| compound | space group | system | theory | remark | result |
|---|---|---|---|---|---|
| HfTi2Mo3C6 | P6_3/mcm | (10-12) surface plane | DFT-r2SCAN | - | surface energy γ 3.02 J/m2 |
| johachidolite (CaAlB3O7) | - | - | DFT-r2SCAN | - | Fröhlich coupling constant for electrons 3.32; large-polaron binding energy E_p (electrons) 275.3 meV; effective mass of the large electron polaron 1.974 m_0; electronic dielectric constant used for the polaron calculation 3.00; static dielectric constant used in the polaron calculation 11.1; ⟨ħω_LO⟩ 79 meV |
| Ba3PtZrSe2S4 | Cc | - | DFT-r2SCAN | - | average volume per atom 27.4 A^3/atom |
| Ba3VSe5 | Pnma | (011) surface plane, slab: large | the study of adsorption in HSE06+D4 (starting from r²SCAN+rVV10's structures) | - | H adsorption energy (HSE06+D4) -0.42 eV |
| AcTaO4 | P2_1/c | - | DFT-r2SCAN | - | ΔE_f -3.43 eV/atom |
| Ba4NiO5 | I4/m | no spin | DFT-r2SCAN | - | ΔE_f -2.13 eV/atom |
| Fe7Al2Si4 | P6/mmm | - | DFT-r2SCAN | - | bulk elastic modulus 155 GPa |
| In12Ga11Ge2P23 | Pmm2 | - | r²SCANh | - | magnetization M 0.00 μ_B/atom |
| TiTaN2 | P-6m2 | (11-20) surface | DFT-r2SCAN | - | surface energy γ 2.87 J/m2 |
| CdBeS2 | Pna2_1 | carriers: holes | HSE06 with spin-orbit coupling where it matters, averaged at 300 K, over all directions | - | avg. m_h* at the HSE06 level 1.00 m_0 |
| Tc2Fe | I4/mmm | - | OFR2 | - | ΔE_f 0.08 eV/atom |
| CuGe64 | R-3m | - | DFT-r2SCAN | - | D_calc 5.29 g/cm^3; energy above the convex hull of competing phases 32 meV atom⁻¹; cohesive energy per atom 3.85 eV/atom; density of states at the Fermi level 0.10 per eV per atom |
| Pd6Sn2B | Fm-3m | - | DFT-r2SCAN | - | magnetization M 0.00 μ_B/atom |
| KTbS2 | R-3m | - | B3LYP | 4f levels left out | computed E_g (direct) 4.40 eV |
| TlCuSc2S4 | P2/m | - | r²SCAN+rVV10 | - | rigidity modulus 38 GPa; Young's modulus (Y) 96 GPa |
| Mg2Pt5Ge | Pbam | interstitial H | DFT-r2SCAN | - | E_b of one added H atom -0.59 eV; relaxation volume Ω_rel of an interstitial hydrogen atom 4.8 Å^3; change in total cell magnetisation on addition of one hydrogen atom 0.00 μ_B |
| high-temperature LaBO3 | - | (110) surface plane | HSE06, as a correction to r²SCAN+rVV10 | about 0.6 eV less on a face of like energy | IP_HSE06 7.09 eV; EA (HSE06) 0.82 eV |
| Cu29O16 | R-3m | (01-12) surface, slab: large | DFT-r2SCAN | - | energy of adsorption of H2O (r²SCAN meta-GGA) -1.03 eV; energy of adsorption of NH3 (r²SCAN meta-GGA) -1.47 eV; r2SCAN adsorption energy difference (H2O minus NH3) 0.44 eV |
| Ti4WGe3 | I4/mcm | - | DFT-r2SCAN | - | average volume per atom 15.7 A^3/atom |
| Li3PO4 | I-42m | (110) surface plane | DFT-r2SCAN | - | IE (semilocal DFT) 5.98 eV; CBM depth below vacuum (semi-local functional) -0.83 eV |
| Ni9Pt2Sb | P-3m1 | interstitial H | DFT-r2SCAN | - | change in total cell magnetisation on addition of one hydrogen atom -0.93 μ_B; total moment difference M_tot(host) − M_tot(host + one H atom) 0.93 μ_B |
| Ti3NbO6 | R3 | - | DFT-r2SCAN | - | average volume per atom 10.7 A^3/atom |
| ZnWN2 | P6_3mc | temperature: 300 | DFT-r2SCAN | - | four-phonon scattering rate of heat-carrying phonons normalized to their total rate at room temperature (Boltzmann equation, r2SCAN functional) 11.1 %; thermal-conductivity-weighted median phonon mean free path at room temperature from r2SCAN BTE calculations 43.3 nm |
| YSc3Pt4Sb4 | P-43m | - | r²SCAN+rVV10 | - | ΔE_f -1.29 eV/atom |